Q: What does rev-vdW-DF2 give for CH2C(C)CH(ads) on Ru(10-11)?
A: The d_min(C–Ru), adsorbate C to surface Ru is 2.06 angstrom, the max. C-C bond length (adsorbate) is 1.50 angstrom and the longest C-H bond length in the adsorbate is 1.10 angstrom.